Computed values

formula  symmetry  system  method  remark  result
NiSi  Pnma  off-center O on Si's site  LAK + defect scattering theory  not checked against measurements  direction-averaged residual resistivity per atomic percent in the dilute limit 28.3 μΩ cm per at.%
ZrAl3  No. 221  N at an interstitial site complexed with a Zr vacancy  LAK + defect scattering theory  not checked against measurements  dilute-limit defect resistivity per at.% 20.5 μΩ cm per at.%
Al3Os2  No. 139  N at a vacancy of Os near Os on Al's site, replacing one 2a Al atom  r²SCAN + defect scattering theory  not checked against measurements; spin-orbit coupling would change it; it's magnetic in only some functionals  direction-averaged residual resistivity per atomic percent in the dilute limit 114 μΩ cm per at.%; dilute-limit defect resistivity per at.% for current along a 60.5 μΩ cm per at.%; dilute-limit defect resistivity per at.% for current along c 220 μΩ cm per at.%
ReAl6  No. 63  O at an interstitial site complexed with an Al vacancy, Al(8f) vacancy  RPBE + defect scattering theory  not checked against measurements; only the initial slope, as a whole at.% may add far less; only metastable, as the same atoms are lower as a pair  direction-averaged residual resistivity per atomic percent in the dilute limit 67.5 μΩ cm per at.%
LiAl3  No. 221  C at an interstitial site complexed with a Li vacancy  LAK + defect scattering theory  not checked against measurements; probably only metastable against splitting into two defects  dilute-limit defect resistivity per at.% 11.3 μΩ cm per at.%
Al3Cu2  No. 164  Cl at a vacancy of Cu near Cu on Al's site, replacing one 1a Al atom  PBEsol + defect scattering theory  not checked against measurements  direction-averaged residual resistivity per atomic percent in the dilute limit 31.6 μΩ cm per at.%
ZrSi  No. 63  N at an interstitial site complexed with a Zr vacancy  RPBE + defect scattering theory  not checked against measurements  direction-averaged residual resistivity per atomic percent in the dilute limit 74.9 μΩ cm per at.%
Al3Pt2  No. 164  O at an interstitial site complexed with an Al vacancy, vacant Al site, Wyckoff position 2d  r²SCAN + defect scattering theory  not checked against measurements; only metastable, as the same atoms are lower as a pair  direction-averaged residual resistivity per atomic percent in the dilute limit 31.5 μΩ cm per at.%; dilute-limit defect resistivity per at.% for current along a 22.5 μΩ cm per at.%; dilute-limit defect resistivity per at.% for current along c 49.4 μΩ cm per at.%